First-principles data

hexagonal LaGe2 in P6/mmm, #191; DFT (r2SCAN); electronic density of states near the Fermi level (within about 0.4 eV): 0.582 states/eV per atom
monoclinic MgCdPbZnTe4 in Cm, #8, superlattice with a 2 + 2 repeat; PET-OMat-S (machine-learned potential); formation energy: -0.5 eV per atom
tetragonal Rb2SnCdI6 in P4/m, #83; DFT (LDA); m_h* (harmonic average over directions): 0.322 m0
AlGaNP in Pm, 1 + 1 superlattice; PET-MAD-S 1.6 (machine-learned potential); cell volume per atom: 15 A^3/atom
trigonal Co2Zn2O2TeSe in P3m1, #156, superlattice with a 1 + 1 repeat; DFT-PBEsol; cell volume per atom: 16 A^3/atom
monoclinic CoPtNi2 in P2/m, #10; DFT-PBEsol; electronic density of states near the Fermi level (within about 0.4 eV): 1.339 states/eV per atom; spin polarization near the Fermi level: -60.72 %; largest single-site spin moment (m_max): 1.713 Bohr magnetons
ZrTiSe2S2 in P3m1, 4 + 4 superlattice; PBE+D3(BJ); calculated energy gap: 0.0 eV
TaSe2, two-dimensional crystal, 180°-twisted bilayer, Se-on-Ta stacking; DFT (LDA); electronic density of states near the Fermi level (within about 0.2 eV): 0.819 states/eV per atom
MnBi2Te4, two-dimensional crystal, parallel bilayer, Te-on-Bi stacking; r²SCAN+rVV10; net magnetization: 0.7 μB per atom
tetragonal W6ReMo in P-4m2, #115, superlattice with a 1 + 1 repeat; optB86b-vdW (remark: doubtful: it includes the strain energy of another functional's geometry); formation energy: 0.1 eV per atom
BiSbSTe2, sheet, two layers, parallel, Te over Sb; r²SCAN+D4 (remark: doubtful); CBM depth below vacuum: 4.2 eV
SnBiSbS4, two-dimensional crystal, parallel bilayer, S-on-Sb stacking; rev-vdW-DF2 (remark: doubtful); ionization potential: 5.9 eV
MoSTe, sheet; r²SCAN+D3(BJ); calculated energy gap: 1.1 eV
trigonal MnNiSeTe in P3m1, #156; AM05; cell volume per atom: 18 A^3/atom
GeBiSbSe4, two-dimensional crystal, 2L, θ = 0°, Se aligned over a deeper Se atom; rSCAN (remark: doubtful); work function Φ: 4.9 eV
orthorhombic Cu2RhNiAl4 in Pmm2, #25; DFT (r2SCAN); formation energy: -0.6 eV per atom
TaS2, two-dimensional crystal, parallel-stacked bilayer, S on top of S; PBE+D3(BJ); work function Φ: 5.9 eV
NiPtAg2Cu4 in P4/mmm, 2 + 2 superlattice; DFT (r2SCAN); electronic density of states near the Fermi level (within about 0.4 eV): 0.382 states/eV per atom
MoS2, two-dimensional crystal; MS2 (remark: doubtful: it includes the strain energy of another functional's geometry); formation energy: -0.9 eV per atom
trigonal LaScLu2O6 in P3m1, #156, superlattice with a 2 + 2 repeat; PBEsol0 (remark: doubtful: the k-points may have missed a band edge, or a crossing of bands); calculated energy gap: 5.3 eV
WSSe, two-dimensional crystal; HSE06@PBE; calculated energy gap: 2.4 eV
MoTe2, sheet; DFT-PBEsol; ionization potential: 4.9 eV
rhombohedral Pb2CGe in R3m, #160; PET-MAD-S 1.6 (machine-learned potential); formation energy: 1.0 eV per atom
tetragonal BaTiO3; DFT-PBEsol (remark: doubtful); m_h* (harmonic average over directions): 1.226 m0